First-principles data

With r²SCAN+rVV10, we obtain for wurtzite CdSe (P63mc) (temperature: 300) a r2SCAN BTE lattice thermal conductivity along c at 300 K of 5.56 W m⁻¹ K⁻¹. In experiments on CdSe (P63mc), the thermal conductivity is 6.9 W/(m K) (hexagonal, single crystal, along c).
With DFT-r2SCAN, we obtain for the (001) face of LiCu2TaS4 (No. 111) a surface energy of 0.27 J/m².
Calculations on MgSb2I2 (No. 166) with DFT-HSE06 yield a HSE06 Fermi surface complexity factor for electrons of 17.9, a HSE06 electron effective mass along the lightest direction of 0.28 m₀, a largest principal electron effective mass (HSE06) of 0.79 m₀, a HSE06 minimum direct CB1–CB2 splitting near the CBM of 0.46 eV, an assured n-type complexity factor calculated with the HSE06 hybrid functional of 15.0 and an assured electron density-of-states effective mass (HSE06) of 2.17 m₀.
With DFT-HSE06, we obtain for CsInWO4BrCl (No. 12) an average volume per atom of 24.4 Å3/atom.
With DFT-r2SCAN, we obtain for LiSrAlF6 (LiSAF) a bulk modulus of 66 GPa.
With DFT-r2SCAN, we obtain for Mg7Ga3 (No. 186) a theoretical density of 3.01 g/cm³, an energy above the convex hull of competing phases of 66 meV atom⁻¹, a cohesive energy of 2.13 eV atom⁻¹ and a total density of states (TDOS) at E_F of 0.32 per eV per atom.
Calculations on MgSc4N4 (I4/mmm) with DFT-r2SCAN yield a theoretical density of 3.85 g/cm³, an energy above the convex hull of competing phases of 76 meV atom⁻¹, a cohesive energy of 5.97 eV atom⁻¹ and a total density of states (TDOS) at E_F of 0.10 per eV per atom.
Calculations on Ir2Si (No. 225) with DFT (LDA) yield a formation energy per atom of -0.47 eV atom⁻¹.